[PBEsol, with HSE06's band energies] Zn4O3S (I-42m): acoustic-phonon resistivity share ρac/ρ for electrons (nearest 5%) = 10 %, electron transport relaxation time τe = 59 fs, μn from full matrix elements, maximum over axes = 490 cm² V⁻¹ s⁻¹, absolute value of the Seebeck coefficient S at n = 10¹⁸ cm⁻³ (n-type, same model) = 260 μV K⁻¹, electron density-of-states effective mass (HSE06) = 0.22 m₀, in-plane (basal) mobility of electrons in a uniaxial crystal = 430 cm² V⁻¹ s⁻¹
[PBEsol, with HSE06's band energies] Ag2SiS3 (Cc): acoustic-phonon resistivity share ρac/ρ for electrons (nearest 5%) = 5 %, electron transport relaxation time τe = 37 fs, μn from full matrix elements, maximum over axes = 310 cm² V⁻¹ s⁻¹, absolute value of the Seebeck coefficient S at n = 10¹⁸ cm⁻³ (n-type, same model) = 290 μV K⁻¹, electron density-of-states effective mass (HSE06) = 0.24 m₀, electron mobility weighted by the density-of-states effective mass to the power 3/2 = 31 cm² V⁻¹ s⁻¹
[PBEsol, with HSE06's band energies] AgAlMg₂Te₄ (I4̄2m), carriers: electrons: acoustic-phonon resistivity share ρac/ρ for electrons (nearest 5%) = 5 %, electron density-of-states effective mass (HSE06) = 0.17 m₀
[PBEsol, with HSE06's band energies] HgMg₂Te₃ (Cc): acoustic-phonon resistivity share ρac/ρ for electrons (nearest 5%) = 0.00 %, electron transport relaxation time τe = 44 fs, μn from full matrix elements, maximum over axes = 480 cm² V⁻¹ s⁻¹, absolute value of the Seebeck coefficient S at n = 10¹⁸ cm⁻³ (n-type, same model) = 250 μV K⁻¹, electron density-of-states effective mass (HSE06) = 0.16 m₀, electron mobility weighted by the density-of-states effective mass to the power 3/2 = 29 cm² V⁻¹ s⁻¹
[PBEsol, with HSE06's band energies] delafossite copper aluminum dioxide (R3̄m): acoustic-phonon resistivity share ρac/ρ for electrons (nearest 5%) = 15 %, electron transport relaxation time τe = 59 fs, μn from full matrix elements, maximum over axes = 240 cm² V⁻¹ s⁻¹, absolute value of the Seebeck coefficient S at n = 10¹⁸ cm⁻³ (n-type, same model) = 410 μV K⁻¹, electron density-of-states effective mass (HSE06) = 0.80 m₀, in-plane (basal) mobility of electrons in a uniaxial crystal = 100 cm² V⁻¹ s⁻¹
[PBEsol, with HSE06's band energies] AgGa₂LiTe₄ (I4̄): acoustic-phonon resistivity share ρac/ρ for electrons (nearest 5%) = 5 %, electron transport relaxation time τe = 87 fs, μn from full matrix elements, maximum over axes = 890 cm² V⁻¹ s⁻¹, absolute value of the Seebeck coefficient S at n = 10¹⁸ cm⁻³ (n-type, same model) = 240 μV K⁻¹, electron density-of-states effective mass (HSE06) = 0.16 m₀, in-plane (basal) mobility of electrons in a uniaxial crystal = 890 cm² V⁻¹ s⁻¹
[PBEsol, with HSE06's band energies] NaScTe₂ (R3̄m): acoustic-phonon resistivity share ρac/ρ for electrons (nearest 5%) = 0.00 %, electron transport relaxation time τe = 17 fs, μn from full matrix elements, maximum over axes = 58 cm² V⁻¹ s⁻¹, absolute value of the Seebeck coefficient S at n = 10¹⁸ cm⁻³ (n-type, same model) = 520 μV K⁻¹, electron density-of-states effective mass (HSE06) = 1.72 m₀, thermopower magnitude at a hole density of 10¹⁸ cm⁻³ from the same model = 360 μV K⁻¹
[PBEsol, with HSE06's band energies] chalcopyrite silver thioaluminate: acoustic-phonon resistivity share ρac/ρ for electrons (nearest 5%) = 5 %, electron transport relaxation time τe = 44 fs, μn from full matrix elements, maximum over axes = 320 cm² V⁻¹ s⁻¹, absolute value of the Seebeck coefficient S at n = 10¹⁸ cm⁻³ (n-type, same model) = 280 μV K⁻¹, electron density-of-states effective mass (HSE06) = 0.24 m₀, in-plane (basal) mobility of electrons in a uniaxial crystal = 300 cm² V⁻¹ s⁻¹